LaFeO3 (space group Imma), +1.6% biaxial strain in the (001) plane | r²SCAN | calculated energy band gap 0.0 eV
Na2SnBrI3 (space group I4mm) | HSE | calculated energy band gap 1.3 eV